Within r2SCAN, La5In2Sb (I4/mcm) is found to have a N_5d(EF) of La in states/(eV·La atom) of 1.19, a N_4f(EF) of La in states/(eV·La atom) of 0.11, a N_5s(EF) of In in states/(eV·In atom) of 0.019, a N_5p(EF) of In in states/(eV·In atom) of 0.29, a N_5s(EF) of Sb in states/(eV·Sb atom) of 0.011 and a N_5p(EF) of Sb in states/(eV·Sb atom) of 0.11.
Within r2SCAN, Mg4SrGe2 (P42/mnm) is found to have a N_4d(EF) of Sr in states/(eV·Sr atom) of 0.54, a N_4s(EF) of Ge in states/(eV·Ge atom) of 0.029 and a N_4p(EF) of Ge in states/(eV·Ge atom) of 0.27.